Computed values

r2SCAN ΔSCF on HSE06 geometries gives an O atom (bonded to 3 Si at 1.77 to 1.80 Å; 1.8 Å from the defect's centre; 0.1 Å into the amorphous SiO2 from the interface) at a Si dangling bond (backed by three O) (charge +1; 1.5 Å into the amorphous SiO2 from the interface) in a stack of model structure 2 for the SiO2-on-Si(001) system (remark: atoms' shifts narrowly missed their lab check; one small model of the interface) a core-level O 1s binding-energy shift (relative to the same atom without the defect) of 2.38 eV.
r2SCAN+rVV10 gives Ru(EtCp)2 adsorbed on bare bixbyite Y2O3(111) (0.52 intact molecules per nm²) (remark: not checked against measurements) an adsorption energy (negative if bound) of -1.41 eV.
PBE0-D3(BJ)//ωB97X-D3(BJ) predicts that the ionizing electron–HfCl(OH) collision in the gas phase that yields the HfCl cation, a neutral OH fragment and 2 free electrons (remark: not checked against measurements; the spin-orbit correction may lower a closed shell slightly too much) has a thermochemical threshold energy at 0 K of 12.52 eV.
rev-vdW-DF2 gives COH/CoSi2(111) (Si-terminated) a shortest bond from adsorbate C to surface Co of 1.79 Å, a shortest bond from adsorbate C to surface Si of 1.86 Å, a C-O bond length within the adsorbate of 1.31 Å and a O-H bond length within the adsorbate of 0.98 Å.
LAK + Landauer transport gives the fcc Rh(111) / 1 atomic plane of bcc W(110) / fcc Rh(111) junction (listed from the bottom up, matched at 6:5:6 surface cells, strained by up to 2.6%, each crystal's close-packed rows turned from the last one's by 19° then 19°, the two leads twinned) (remark: the same calculation in r2SCAN missed its lab check on sharp joins of pure metals; an idealized interface; a layer is distorted or partly rebuilt) a specific resistance of 1.08 fΩ m², a mean electron reflection probability of 71.0 % and a Landauer conductance per area of 0.6553 ×10¹⁵ S/m².
rev-vdW-DF2 with HSE06 band edges gives Ru_i in hafnium(IV) silicate (I4_1/amd) (Δμ_i = 0 for all elements, relative to the elemental phases) (remark: a lower state may be missing; not checked against measurements) a formation energy with Fermi level in mid gap of 6.20 eV and a most stable charge with Fermi level in mid gap of 2 e.
r²SCAN gives an In atom (bonded to 5 O; 3.60 Å from the defect) at an O vacancy (charge 0; the missing O was bonded to 3 In and 1 Zn; nearest metals In at 2.0 Å, In at 2.0 Å, In at 2.7 Å, Zn at 2.7 Å and Zn at 2.9 Å) in amorphous In-Zn oxide (In:Zn = 1:3) (remark: not checked against measurements; a learned potential made the glass; it may ionize in a larger cell; with the core hole its sign may differ) an initial-state In 1s binding-energy shift (relative to its element's mean in the defect-free film) of 0.27 eV and an initial-state In 1s binding-energy shift (relative to the same atom without the defect) of -0.04 eV.
rev-vdW-DF2 gives the reaction SiHN(C(CH3)(NCH3))(CH3)* → Me-amd* + SiH* on Ru(0001) (Me-amd: N,N'-dimethylacetamidinate) a N-Si distance in the transition state (breaking bond) of 2.56 Å, a magnitude of the transition state's imaginary frequency (rigid slab) of 71 cm-1, a net Bader charge on the adsorbate in the transition state of 0.12 e and a zero-point correction to the forward barrier of -0.01 eV.